Calculated properties

GLLB-SC predicts that ZnCd2WN4 [Pc] (+0.75% biaxial strain in the (001) plane) has a conduction-band effective mass of 0.68 m_0.

revTPSS predicts that an ultrathin sheet of W₃MoS₇Te (in-plane εxx = εyy = +1.2%) has a conduction-band effective mass of 0.34 m_0.

GLLB-SC predicts that an ultrathin sheet of In₂Ga₂SSe₃ (in-plane εxx = εyy = +1.5%) has a conduction-band effective mass of 0.22 m_0.

DFT (PBEsol) gives MgHfSi2O7 [C2] a conduction-band effective mass of 0.61 m_0.

DFT (PBEsol) predicts that titanium dioxide-II has a conduction-band effective mass of 1.94 m_0. Experiment gives TiO2 (anatase, I41/amd) an electron mass of 1 m_e (single crystal).

DFT (PBEsol) predicts that K₃Sb₂Cl₉ [P321] ((0001)-plane biaxial strain: -3%) has a conduction-band effective mass of 0.93 m_0.

DFT-LDA gives an ultrathin sheet of Sr₃SO₆ a conduction-band effective mass of 0.61 m_0.

r2SCAN meta-GGA predicts that MgLa₂O₄ [I4/mmm] has a conduction-band effective mass of 0.56 m_0.